compound  space group  case  functional  strain energy Es [meV/atom]  average of the two in-plane principal stresses (tension taken as positive) [GPa]
TiAl  #187  (11-20)-plane biaxial strain: -1.6%  EAM (force field)  3.280  -1.871
K2TaNbO6  R3m  +4.5% biaxial strain in the (0001) plane  PET-OMAD-S (machine-learned potential)  42.71  10.77